Simulation summary

Compound & System & Functional & Remark & Molecular adsorption energy (negative if bound) [eV] \\
\hline
a-HfO$_{2}$ with a surface OH coverage of 6.7 per nm² & (cyclopentadienyl)tris(dimethylamido)hafnium adsorbed on a full inhibitor layer of ethanol (bound by EtOH + OH* → C2H5O* + H2O; 5.9 per nm²), 1.19 nm² cell & HSE06-D3(BJ)//r2SCAN+rVV10 & not checked against measurements; one patch of a glass that a learned potential made & -0.85 \\
amorphous SiO2 with 4.1 OH per nm² & methoxo(methyl)bis(methylcyclopentadienyl)hafnium adsorbed on a full inhibitor layer of trimethoxy(propyl)silane (bound by Si(nPr)(OMe)3 + H* → SiC5H13O2* + CH4O; 2.8 per nm²), less one molecule per cell,, 1.45 nm² cell & r2SCAN+rVV10 & not checked against measurements; one patch of a glass that a learned potential made; the slab has a lower form & -0.88 \\
a-Si$_{3}$N$_{4}$ surface bearing 4.3 NH$_{2}$ groups and 4.3 NH groups per nm² & H2 adsorbed on a full inhibitor layer of trichloro(propyl)silane (bound by Si(nPr)Cl3 + H* → SiC3H7Cl2* + HCl; 2.6 per nm²), 1.16 nm² cell & ωB97M-V//r2SCAN+rVV10 & r2SCAN+rVV10 missed its lab check on layers' densities and losses; one patch of a glass that a learned potential made; the slab has a lower form & -0.08 \\
W (110), bare & Mo(C6H6)2 adsorbed, 1.13 nm² cell & optB88-vdW//r2SCAN+rVV10 & not checked against measurements; a structure isn't fully relaxed; crowded by its periodic images; the adsorbed molecule has a nearly broken bond & -4.10 \\
bare Ru(0001) & bis(diethylamino)silane adsorbed on a full inhibitor layer of aniline (bound by aniline → C6H6N* + ½ H2; 1.9 per nm²), 1.57 nm² cell & r2SCAN+rVV10 & not checked against measurements & -2.42 \\
Cu (111), bare & H2 adsorbed on a full inhibitor layer of 3-hexyne (bound by hexyne → C6H9* + ½ H2; 2.7 per nm²), 1.48 nm² cell & RPBE//r2SCAN+rVV10 & r2SCAN+rVV10 missed its lab check on layers' densities and losses & 0.16 \\
amorphous Si2N2O with 1.7 NH2, 3.4 OH and 3.4 NH per nm² & MoO2Cl2 adsorbed on a full inhibitor layer of (dimethylamino)trimethylsilane (bound by SiMe3(NMe2) + H* → SiC3H9* + C2H7N; 2.5 per nm²), less one molecule per cell,, 1.18 nm² cell & HSE06-D3(BJ)//r2SCAN+rVV10 & not checked against measurements; one patch of a glass that a learned potential made; the slab has a lower form & -1.27 \\
pristine TiN(100) & (diethylamino)trimethylsilane adsorbed, 1.16 nm² cell & optB88-vdW//r2SCAN+rVV10 & not checked against measurements & -1.00 \\
a-Al$_{2}$O$_{3}$ with a surface OH coverage of 7.2 per nm² & trimethylaluminium adsorbed on a full inhibitor layer of (dimethylamino)trimethylsilane (bound by SiMe3(NMe2) + H* → SiC3H9* + C2H7N; 2.7 per nm²), less one molecule per cell,, 1.11 nm² cell & HSE06-D3(BJ)//r2SCAN+rVV10 & not checked against measurements; one patch of a glass that a learned potential made; the slab has a lower form & -1.83 \\